Computed values

tetragonal Sc5Co4Ni (No. 123) by PBEsol => bulk modulus 124 GPa
NaLi2AgI4 (I-42m) by r²SCAN+SOC => volume 36.3 Å³ per atom
Cd3ZnTe3S (Pmm2), -2% uniaxial strain along [001] by HSE06 (remark: without LO-TO splitting) => top optical phonon 260 cm⁻¹
tetragonal HgGa2Se4 (No. 111) by PET-OMAD-S+D3(BJ) (machine-learned potential) => energy of formation -0.43 eV per atom
tetragonal ordered CoPt4Zn0.5Cd0.5 (No. 139), at 5 GPa by PBEsol (remark: without LO-TO splitting) => top optical phonon 261 cm⁻¹
tetragonal SrZrPd2 (No. 123), (001)-plane biaxial strain: -1.5%, cell clamped out of plane by rSCAN (remark: doubtful) => mean Fermi velocity 4.343 10⁵ m/s
RhAuSn2 (P-3m1) by PBEsol => density of states within about 0.2 eV of the Fermi level 0.433 states/eV per atom, shear modulus (Hill average) 38.37 GPa, Young's modulus (Hill average) 104.3 GPa, elastic constant C11 155.3 GPa, elastic constant C12 113.1 GPa, elastic constant C13 83.69 GPa
monoclinic InBiS3 (No. 12) by PET-OMAD-S+D3(BJ) (machine-learned potential) => lowest optical phonon at the zone centre (negative if imaginary) 21.60 cm⁻¹
monoclinic AlBN2 (No. 6) by rev-vdW-DF2 => volume 9.6 Å³ per atom
tetragonal Y2HfInN (No. 123) by PBEsol => resistivity times mean free path, ρλ (in the basal plane) 12.68 10⁻¹⁶ Ω m², resistivity times mean free path, ρλ (along c) 16.00 10⁻¹⁶ Ω m², Poisson's ratio (Hill average) 0.238, longitudinal speed of sound in a polycrystal 5.008 km/s, transverse speed of sound in a polycrystal 2.937 km/s, elastic Debye temperature 356.7 K
Sr2YS3 (P-3m1) by r2SCAN => energy of formation -2.40 eV per atom
tetragonal RhAg2Zn4 (No. 139) by PBEsol => energy of formation -0.14 eV per atom
MnFe2Ni (I4/mmm), -1% biaxial strain in the (001) plane by PBEsol (remark: doubtful) => lattice constant a 3.420 Å, lattice constant c 7.219 Å, density 8.862 g/cm³, mean distance to the nearest neighbour 2.418 Å, shortest distance from Fe to its first shell of neighbours 2.418 Å, longest distance from Fe to its first shell of neighbours 2.486 Å
tetragonal LiAlS2 (No. 122) by r2SCAN => density 2.056 g/cm³, mean distance to the nearest neighbour 2.305 Å, lattice constant a 5.569 Å, lattice constant c 10.21 Å, mean distance from the Li site to its 4 nearest neighbours 2.440 Å
HfTiS4 (Pmn21) by PBEsol+DMFT => largest lasting moment of a d shell in the paramagnet 0.023 μB, largest instantaneous moment of a d shell 1.461 μB
tetragonal IrIn6 (No. 123), -3% (001) biaxial strain by PBEsol => density of states within about 0.2 eV of the Fermi level 0.476 states/eV per atom, mean in-plane stress, positive in tension -2.205 GPa